According to MACE-MPA-0 (machine-learned potential), TaMo$_{3}$Ge$_{4}$Si$_{4}$ (space group I4mm, No. 107) has a G$_{Hill}$ of 137.4 GPa, a Hill-averaged Young's modulus of 330.3 GPa, a C$_{11}$ of 412.4 GPa, a C$_{12}$ of 59.86 GPa, a C$_{13}$ of 82.60 GPa and a C$_{33}$ of 388.5 GPa.
According to MACE-MPA-0+D3(BJ) (machine-learned potential), ZrSnS$_{4}$ (space group P2/m, No. 10) has a G$_{Hill}$ of 24.42 GPa, a Hill-averaged Young's modulus of 62.47 GPa and a Poisson's ratio (Hill) of 0.279.
At the PET-OMAD-S (machine-learned potential) level, In5As3Sb2 (space group I-4m2) shows a G$_{Hill}$ of 21.42 GPa, a Hill-averaged Young's modulus of 55.80 GPa, a C$_{11}$ of 79.88 GPa, a C$_{12}$ of 23.30 GPa, a C$_{13}$ of 38.59 GPa and a C$_{33}$ of 63.28 GPa.
According to PET-OMat-S (machine-learned potential), TiMoC (space group P3m1) has a G$_{Hill}$ of 84.04 GPa, a Hill-averaged Young's modulus of 222.8 GPa, a C$_{11}$ of 393.4 GPa, a C$_{12}$ of 131.2 GPa, a C$_{13}$ of 125.1 GPa and a C$_{33}$ of 371.3 GPa.
According to GFN1-xTB (tight binding), SnPbSi$_{4}$Ge$_{6}$ (space group P1, No. 1) has a G$_{Hill}$ of 32.18 GPa, a Hill-averaged Young's modulus of 83.69 GPa and a maximum zone-centre vibrational frequency of the computational cell of 399.2 1/cm.
At the MACE-MPA-0 (machine-learned potential) level, GaAl$_{4}$N$_{5}$ (space group Imm2, No. 44) shows a G$_{Hill}$ of 113.0 GPa, a Hill-averaged Young's modulus of 283.5 GPa, a Poisson's ratio (Hill) of 0.254 and an estimated Vickers hardness (empirical correlation) of 17.07 GPa.
According to PET-OMAD-S (machine-learned potential), WGeSi (space group C2/m) has a G$_{Hill}$ of 152.3 GPa and a Hill-averaged Young's modulus of 364.4 GPa.
At the PBE+D3(BJ) level, SnPb$_{3}$O$_{4}$ (space group I4mm, No. 107) shows a G$_{Hill}$ of 14.79 GPa, a Hill-averaged Young's modulus of 38.58 GPa and an excess enthalpy over a mechanical mixture of P4/nmm PbO and P4/nmm SnO of -10.28 meV per atom.
At the DFT (LDA) level, zinc-blende cadmium(II) sulfide (space group F$\bar{4}$3m, No. 216) shows a G$_{Hill}$ of 18.35 GPa, a Hill-averaged Young's modulus of 50.51 GPa, a C$_{11}$ of 81.79 GPa, a C$_{12}$ of 61.51 GPa, a C$_{44}$ of 27.27 GPa and a Poisson's ratio (Hill) of 0.377. In experiments on CdS (P63mc), the shear modulus is 15 GPa and the Young's modulus is 45 GPa. In experiments on CdS (hexagonal, P63mc), the Poisson's ratio is 0.38 (293 K, polycrystal average from single-crystal data).
At the PET-MAD-S 1.6 (machine-learned potential) level, diamond-cubic germanium (space group Fd$\bar{3}$m, No. 227) shows a G$_{Hill}$ of 35.93 GPa, a Hill-averaged Young's modulus of 89.86 GPa, a C$_{11}$ of 95.33 GPa, a C$_{12}$ of 42.37 GPa, a C$_{44}$ of 44.07 GPa and a Poisson's ratio (Hill) of 0.251. As measured, it has a shear modulus of 54.8 GPa, a Young's modulus of 130 GPa, a C11 of 129 GPa (cubic, single crystal, 298 K), a C12 of 47.9 GPa (diamond, single crystal), a C44 of 66.7 GPa (cubic, single crystal) and a Poisson's ratio of 0.28.
At the PET-OMat-S (machine-learned potential) level, BaPbS2 (space group P21/c) shows a G$_{Hill}$ of 14.99 GPa, a Hill-averaged Young's modulus of 38.11 GPa, a maximum zone-centre vibrational frequency of the computational cell of 231.2 1/cm, a Poisson's ratio (Hill) of 0.271, a polycrystalline P-wave velocity of 2.994 km/s and a S-wave velocity of the polycrystalline material of 1.678 km/s.
At the PET-MAD-S 1.6+D3(BJ) (machine-learned potential) level, Al$_{5}$P$_{2}$As$_{3}$ (space group I$\bar{4}$m2, No. 119) shows a G$_{Hill}$ of 43.08 GPa, a Hill-averaged Young's modulus of 108.3 GPa, a C$_{11}$ of 140.6 GPa, a C$_{12}$ of 26.84 GPa, a C$_{13}$ of 55.45 GPa and a C$_{33}$ of 112.5 GPa.